Simulation summary

Calculations on an O atom (bonded to 1 In, 2 Ga and 1 Zn; 2.57 Å from the defect) at an O vacancy holding two H (charge +2; as one H on metal and a hydroxyl; the missing O was bonded to 2 In and 1 Zn; nearest metals In at 1.8 Å, Zn at 2.5 Å, Zn at 2.7 Å, In at 2.8 Å and Zn at 3.2 Å) in amorphous 2:1:2 indium-gallium-zinc oxide with HSE06 on r2SCAN geometries (remark: such values missed their lab check; a learned potential made the glass; the structure isn't a minimum in HSE06; includes a lasting rearrangement of the glass) yield a NQCC C_Q for ¹⁷O of 1.99 MHz.

Calculations on interstitial H near the interface of HfSiO4 on Si(001) (0.2 Å into the amorphous HfSiO4 from interface 1, the upper (001) face of Si against HfSiO4, bonded to 1 Si at charge +1, bonded to 1 Si at charge -1) with HSE06 (remark: one site in one model; a metastable level; its rebonding leaves an atom further out short of a bond; its depth differs with its charge; this method missed its lab check; includes rebonding) yield a ΔQ between the relaxed geometries of charge states 0 and -1 of 9.9 amu^½ Å.

With TASK, we obtain for an O vacancy with Mg in place of Hf beside it near the interface of monoclinic HfO2(001) on amorphous SiO2 (0.2 Å inside the m-HfO₂ layer, measured from interface 1) (remark: one site in one model; a metastable level in HSE06; the defect moves or rebonds away from this site; a nearby site is lower; a lower state of another sort isn't counted; involves a charge at which the stack's own anions bond to each other; the same calculation in HSE06 missed its lab check) a defect level (+2/+1) measured from the valence band edge of monoclinic HfO₂ of 2.50 eV.

With r2SCAN+rVV10, we obtain for the band of the bend of OH bonded to Si (one mode per cell) at the reacting site after the step O-SiH2(NEt2)* + H2O → O-SiH2(OH)* + HNEt2 (earlier: SiH2(NEt2)2 binds at O-H and loses NEt2 as HNEt2) on amorphous InGaZnO4 with 6.9 OH per nm² (1.2 nm² cell) (remark: not checked against measurements; one small patch, and a learned potential made the glass; the product may have lower forms) a per-cell infrared absorption intensity for light polarized normal to the surface of 4.5 km/mol.

Calculations on anatase-phase TiO₂ with 1 Ti replaced by In and 1 O replaced by Cl in a cell of 16 formula units (lowest-energy ordering sampled, stress-free Pm structure) with HSE06 on r2SCAN+rVV10 geometries (remark: not checked against measurements) yield a calculated electronic band gap of 3.68 eV.

With TASK on r2SCAN geometries, we obtain for CdS:In (wurtzite, P6₃mc) with In replacing 2.78% of the Cd atoms (5.5×10²⁰ cm⁻³) (periodic impurity array (q = 0), undoped r2SCAN+rVV10 latt. params., w/o SOC) (remark: not checked against measurements) a Fermi level relative to the conduction band minimum in the rigid-band model of the undoped host with the same number of electrons of 0.822 eV and a rigid-band DOS at E_F of the host at the same n-type carrier concentration of 1.3e+21 per eV per cm³.

With HSE06, we obtain for V_Cd in zinc-blende cadmium telluride in F-43m (spin magnetic moments of 1 and 0 μB in charge states -1 and -2, respectively) (remark: one charge is never the lowest (negative U)) a mass-weighted atomic displacement between the relaxed -1 and -2 charge states of 5.85 amu^½ Å and a maximum atomic displacement between charge states -1 and -2 of 0.28 Å.

With rev-vdW-DF2, we obtain for an ordered monolayer of the alkyne C20H38 (C-H* + R-C≡CH → C-CH=CHR*, R = octadecyl) on diamond(111), with one H on each top C atom (4.56 molecules per nm², 1 per cell) a tail gauche bond count of 0 per cell, an average number of bonds formed with the substrate of 1 per molecule and a bond length from the molecule's C to the surface's C of 1.53 Å.

With HSE06-D3(BJ)//r2SCAN+rVV10, we obtain for a neutral Sb atom on Si's site in clean Si(001)-2×1 with a top layer of P (computational cell spanning 2.36 nm^2) (remark: a carrier lies partly on the slab's underside; its k-points omit Γ, so the gap may be too wide) a calculated electronic gap of the thin slab, surface states included, with Sb in the second layer of 0.62 eV, an E_HOMO of the slab with Sb in the second atomic layer, referenced to the vacuum level of -5.33 eV and a bottom of the unoccupied states of the slab with Sb in the second atomic layer, relative to the vacuum level of -4.71 eV.

Calculations on a •N≡Ga2Al dangling bond with an added H, near the interface of Si₃N₄ on polar-face Al₀.₂₅Ga₀.₇₅N (distance from interface 2 1.0 Å, within Al₀.₂₅Ga₀.₇₅N, (000-1) N-face in contact with Si₃N₄) with HSE06 (remark: one site in one model; the defect moves or rebonds away from this site; a lower structure may be missing; a form with H as a separate proton is probably lower; not checked against measurements) yield a H binding energy (positive if bound) relative to interstitial H 5.8 Å into Al₀.₂₅Ga₀.₇₅N, Fermi level at the Al₀.₂₅Ga₀.₇₅N VBM of -1.91 eV.

Calculations on V_O with 2 N substituting for 2 adjacent O, near the amorphous Al₂O₃/amorphous InGaZnO₄ interface (a-InGaZnO₄ side of interface 1, d = 6.4 Å) with HISS (remark: one site in one model; includes a wider rearrangement of the stack; an unsure charge correction; the same calculation in HSE06 missed its lab check) yield a +5/+4 trap level above the valence band edge of amorphous InGaZnO₄ of 1.63 eV.

Calculations on sulfur impurity on a germanium site at a pure-edge Lomer dislocation in cubic germanium in Fd-3m (Burgers vector 1/2⟨110⟩, line along ⟨110⟩, glide plane (001), core structure: 5/7 ring, one defect per 16.1 Å of line) with dielectric-dependent r2SCAN hybrid on r2SCAN geometries (remark: the same calculation in r2SCAN missed its lab check in Si; may be much too strong, as the cell's other dislocations add to the shear; an electronic state is unsure; the crystal between the cell's cores is strongly sheared) yield an E_b to the dislocation (q = +2, E_b > 0 attractive) of 1.03 eV.

With HISS, we obtain for Al on Si's site next to interstitial H in beta-Si3N4 in P63/m (net spin 0 μB at charge 0 and 1 μB at charge -1, in a metastable form at charge 0) (remark: a lower electronic state was found; one charge is never the lowest (negative U); such values missed their lab check) a Franck–Condon shift d_FC in charge state 0, from the geometry of charge state -1 of 5.14 eV.

Calculations on HF₂⁻-mediated Si-Si bond rupture of SiF₃-SiH₂PH₂ in aqueous solution, a cluster model of n-type (P-doped) Si (with 3 extra explicit water molecules and 1 M etchant, via an associative route other than the lowest route identified) with ωB97M-V/SMD//B3LYP-D4 (remark: this method missed its lab check; rough, as a constrained structure stands in for a saddle) yield a Gibbs free energy barrier at 25 °C (largest rise from the reactants or any preceding minimum) of 57.0 kJ/mol.

With r2SCAN with semicore states, we obtain for an O atom (bonded to 1 In and 2 Ga at 1.88 to 2.08 Å) in amorphous ternary oxide containing indium and gallium in a mole ratio of 1 to 5 (defect-free, melt-quenched sample 4) (remark: such values missed their lab check; a learned potential made the glass) a NQCC C_Q for ¹⁷O of 4.05 MHz.

With optB86b-vdW on r2SCAN geometries, we obtain for Ir impurity in hexagonal vanadium nitride in P-6m2 (chemical-potential range limited by precipitation of the pure elements or by vacancies forming spontaneously, without other compounds as competing phases) (remark: not checked against measurements; this route is in doubt) an activation energy for interstitial diffusion at equilibrium under V-rich conditions, referenced to the most stable site of 9.07 eV and an activation energy for interstitial diffusion at equilibrium under N-rich conditions, referenced to the most stable site of 11.81 eV.

With r2SCAN on HSE06 geometries, we obtain for Al_Hf–Y_Hf in ordered Hf₀.₅Zr₀.₅O₂ in Pc (polar orthorhombic phase, Hf and Zr in alternate (001) planes, charge -1, spin 1/2, about C1 symmetry, nucleus: Y with 7 O at 2.14 to 2.56 Å, part of the defect, 2.56 Å from the atom with the most spin) (remark: this charge is never the stable one; the isotropic part lacks core polarization) a ⁸⁹Y Fermi contact coupling a_iso of 0.30 MHz and an axial component b of the ⁸⁹Y hyperfine tensor (where A∥ = a + 2b) of -0.99 MHz.

With ωB97X-D3(BJ), we obtain for the protonolysis reaction Si(CH₃)₃(OH)(g) + H₂O(g) → Si(CH₃)₂(OH)₂(g) + CH₄(g) an activation entropy at 298 K and 1 bar relative to the separated reactants on the singlet surface of -167.9 J/(mol K) and a zero-point energy correction to the activation enthalpy from separated reactants (singlet pathway) of 3.0 kJ/mol.

Calculations on Co_In in c-indium oxide (S₆-symmetric In site, q = +1, 1 unpaired electron(s), no free-carrier scattering, 1×10²⁰ cm⁻³) with r2SCAN + T-matrix and Boltzmann transport (remark: this method missed its lab check on dopants that give free carriers; the defect's scattering is probably a little low; leaves out scattering by the defect's spin or reorientation; the change in the bonds probably reaches beyond the atoms calculated) yield a thermal conductivity (lattice part, 200 K) of 21.0 W/(m K), a thermal conductivity (lattice part, 400 K) of 9.22 W/(m K) and a thermal conductivity (lattice part, 600 K) of 6.16 W/(m K).

Calculations on gaseous TiClI (name: chloroiodotitanium) with G0W0@ωB97X-D3(BJ)//ωB97X-D3(BJ) (remark: not checked against measurements) yield an E_B of occupied level 1 (numbered from the HOMO, degenerate levels grouped) of 8.6 eV, an E_B of occupied level 2 (numbered from the HOMO, degenerate levels grouped) of 9.8 eV, an E_B of occupied level 3 (numbered from the HOMO, degenerate levels grouped) of 10.1 eV, an E_B of occupied level 4 (numbered from the HOMO, degenerate levels grouped) of 10.8 eV, an E_B of occupied level 5 (numbered from the HOMO, degenerate levels grouped) of 10.9 eV and an E_B of occupied level 6 (numbered from the HOMO, degenerate levels grouped) of 12.0 eV.

Calculations on the O PKA in hafnium oxide (monoclinic baddeleyite structure with a < b < c and β = 99°, knocked-on atom with 3 bonded Hf neighbours, 192-atom cell, 0 K, initial velocity along [0.56 1 0.7], 55° from aiming at a bonded neighbour, path missing the O atom 2.7 Å ahead by 0.8 Å, single trajectory after a 35.7 eV recoil) with RPBE on r2SCAN geometries (remark: not checked against measurements) yield a maximum potential energy along the trajectory relative to the perfect crystal of 24.37 eV.

With PBEsol ΔSCF on HSE06 geometries, we obtain for an N atom (bonded to 1 Si at 1.78 Å, 1 Al at 1.99 Å and 2 Ga at 2.01 to 2.02 Å; bonded to the added Si; 1.3 Å into the Al0.25Ga0.75N from the interface at the metal face (0001) of Al0.25Ga0.75N) at a Ga dangling bond (backed by three N) with Si in place of the Ga (charge +1; spin moment 1 μB; 0.8 Å into the Al0.25Ga0.75N from the interface at the metal face (0001) of Al0.25Ga0.75N) in a stack of SiO₂/Al₀.₂₅Ga₀.₇₅N (polar faces) (remark: atoms' shifts narrowly missed their lab check; one small model of the interface; the mean of any spin-split line) a N 1s CLS vs. the mean BE in the defect-free Al₀.₂₅Ga₀.₇₅N interior of 0.90 eV.

Calculations on one Au adatom at the A step of Ag(111), the step with a square microfacet with r2SCAN+rVV10 yield an adatom energy at the step bottom relative to the terrace of -0.660 eV.

With HISS, we obtain for self-trapped holes (a peroxide at charge +2) in amorphous Ga-Zn oxide (Ga:Zn = 1:1) (in a few-Å radius around an O site at the VB edge, original nearest neighbors Ga 1.85 Å, Zn 1.92 Å, Zn 2.04 Å) (remark: a learned potential made the glass; not checked against measurements, and a related check on crystals missed; a single hole may be bound too weakly; one site in one model; a lower form of another sort isn't counted) an E_CBM - E(1+/2+) of 1.37 eV, an E_CBM - E(0/1+) of 3.60 eV, an E(1+/2+) - E_VBM of 2.70 eV and an E(0/1+) - E_VBM of 0.47 eV.